RPBE gives K segregated at the Σ7 (321)[-111] symmetric tilt grain boundary in fcc Au (area per solute atom of 0.95 nm²) (remark: only its sign in r2SCAN was checked against measurements) a ΔW_sep per solute atom (Rice-Wang), as-cleaved solute site, negative for embrittlement of -1.31 eV.
GGA-PBEsol predicts that the band of the O-H stretch of hydrogen-bonded OH bonded to Si (one mode per cell) at the reacting site after the step O-H* + O-SiH3* → (O)2SiH2* + H2 (earlier: SiH3(NiPr2) binds at O-H and loses NiPr2 as HNiPr2) on amorphous SiO2 surface with 4.1 OH groups per nm² (1.5 nm² per periodic cell) (remark: such values missed their lab check in r2SCAN+rVV10; one small patch, and a learned potential made the glass; the product may have lower forms) has an ω_harm of 3458 cm⁻¹.
ωB97X-D3(BJ) gives gaseous AuCl2 (name: gold dichloride) a Hirshfeld charge q(Au) of 0.35 e, a charge on each chlorine atom by Hirshfeld partitioning of -0.17 e, an Au Hirshfeld spin population of 0.41 and a spin population (Hirshfeld) of each chlorine atom of 0.30.
r²SCAN+rVV10//rev-vdW-DF2 predicts that the (310) surface of CuAl2 (I4/mcm) (outer planes as cut: Al/Al/Al/Al at depths of 0.0/0.1/1.3/1.4 Å, axes: 6.0 × 6.0 × 4.9 Å) (remark: not checked against measurements) has a work function of 4.02 eV.
DD-PBE0 on HSE06 geometries gives the N(Si)–V(Si) pair in elemental silicon (charge 0, spin 1/2, about Cs symmetry, nucleus: Si with 4 Si at 2.35 to 2.37 Å, 3.82 Å from the atom with the most spin, mean of 2 alike) a site spin magnetisation (Voronoi-cell integration) of 0.037 electrons.
r²SCAN gives H interstitial in amorphous In-Ga-Zn-O (In:Ga:Zn = 3:2:1) (-1 charge, hydroxyl H on an O linked to Ga at 2.04 Å and In at 2.19, 2.27 Å, next O at 1.81 Å from H) (remark: a learned potential made the glass; this method's wavenumbers just missed their lab check) a harmonic O–H stretch wavenumber of 3357 cm⁻¹, a bond length d(O-H) of 0.983 Å and a net charge on H by Bader partitioning of 0.61 e.
HSE06 gives Mn on Ga's site in wurtzite GaN (P63mc) (charge +2, spin 1, about C3v symmetry, nucleus: Ga with 4 N at 1.94 to 1.95 Å, 5.51 Å from the atom with the most spin, mean of 3 alike) a ⁶⁹Ga quadrupolar coupling constant CQ of -2.72 MHz, an asymmetry parameter η of 0.48 and a site spin magnetisation (Voronoi-cell integration) of 0.000 electrons.
HSE06 gives Hf on Al's site next to O on N's site in wurtzite AlN (P63mc) (in its lowest form at each charge) (remark: not checked against measurements) a lowest principal value of the force dipole tensor at defect charge q = 0 (positive when it dilates the crystal) of 8.7 eV, a median of the three elastic dipole tensor eigenvalues for the defect with charge 0 (positive when the crystal tends to expand) of 15.5 eV and a largest eigenvalue of the defect force-dipole tensor at charge 0 (positive when the defect expands the lattice) of 23.3 eV.
r²SCAN with semicore states predicts that an O atom (bonded to 2 In and 2 Zn at 1.91 to 2.28 Å) in a-In–Ga–Zn–O with cation ratio In:Ga:Zn = 4:2:3 (quenched, defect-free, sample ID 5) (remark: such values missed their lab check; a learned potential made the glass) has a nuclear quadrupole coupling constant C_Q of ¹⁷O of 2.11 MHz.
RPBE on r²SCAN geometries gives diffusion of interstitial Co in zirconium (#194) (remark: not checked against measurements; a lower path may be missing) a dissolution energy of Co at the rate-limiting saddle point (reference: bulk cobalt) of 1.05 eV.
r²SCAN predicts that diffusion of B-site Al via B vacancies in c-boron nitride (path: the lowest for long-range travel, charge -3) (remark: a rival form or path lies close; not checked against measurements) has an Em(ΔV/V0 = -1.5%, hydrostatic strain) of 3.352 eV, an Em(ΔV/V0 = +1.5%, hydrostatic strain) of 3.328 eV, a lowest migration barrier over all orientations under -2% biaxial strain in the (001) plane of 3.126 eV, a lowest migration barrier over all orientations under +2% biaxial strain in the (001) plane of 3.136 eV, a migration energy at -1% strain under uniaxial stress along [110], most favorable orientation of 3.322 eV and a migration energy at +1% strain under uniaxial stress along [110], most favorable orientation of 3.297 eV.
ωB97M-V//ωB97X-D3(BJ) predicts that the gas-phase dissociation c-C3F6O⁻ (rearranged) → C3F5O⁻ (SMILES FC(F)(F)[C]1OC1(F)F) + F (parent molecule: hexafluoropropylene oxide) (remark: not checked against measurements) has a dissociation energy (T = 0 K) of 4.18 eV.
optB88-vdW//rev-vdW-DF2 gives the reaction Ru(C2H5)Cp(CO)2* → Ru(C2H4)Cp(CO)2* + H* on Ru(0001) precovered with 5.0 C2H5 per nm² (1.59 nm² cell) (remark: the same calculation in rev-vdW-DF2 missed its lab check on clean surfaces' barriers; the layer rearranges into a higher form than its reference, and a lower one may exist; the search may have missed a lower arrangement of the layer; it binds differently on the clean surface) a transition-state destabilisation relative to the clean surface, both energies referenced to the gas (positive = less stable) of 1.79 eV.
CCSD(T)//ωB97X-D3(BJ) gives the TeF4 + O channel of gas-phase TeOF4 dissociation (remark: not checked against measurements) a bond cleavage energy at 0 K of 1.96 eV.
vdW-DF2 gives Si(nPr)(OMe)3 adsorbed on bare W(110) (coverage 0.67 per nm², reacted: split into SiC5H13O2 (on W) and CH3O (on W), 1 Si-O bond opened) (remark: the same calculation in r2SCAN+rVV10 missed its lab check; other products may be lower) an energy of reactive adsorption from the gas phase, negative for exothermic adsorption of -1.63 eV.
RPBE + defect scattering theory predicts that off-center C on Ni's site in NiSi (Pnma) (remark: not checked against measurements) has a direction-averaged residual resistivity per atomic percent in the dilute limit of 29.7 μΩ cm per at.%.